compound & symmetry & case & functional & result \\
\hline
ScGa$_{3}$Al$_{2}$(20$\bar{2}$1) & No. 164 & slab: large & RPBE & energy of hydrogen adsorption with the revised Perdew–Burke–Ernzerhof (RPBE) functional 0.03 eV; CO adsorption energy (RPBE) -0.78 eV; E$_{ads}$(H) − E$_{ads}$(CO) (RPBE) 0.81 eV \\
BiRhSe & P213 & (100) surface & RPBE & energy of hydrogen adsorption with the revised Perdew–Burke–Ernzerhof (RPBE) functional 0.01 eV \\
MgHf$_{4}$N$_{5}$(001) & No. 87 & slab: large & RPBE & energy of hydrogen adsorption with the revised Perdew–Burke–Ernzerhof (RPBE) functional -0.33 eV \\
Ni6Pt & C2/m & (31-1) surface & RPBE & energy of hydrogen adsorption with the revised Perdew–Burke–Ernzerhof (RPBE) functional -0.42 eV; CH$_{3}$ adsorption energy (RPBE) 0.68 eV; E$_{ads}$(H) − E$_{ads}$(CH$_{3}$) (RPBE) -1.10 eV \\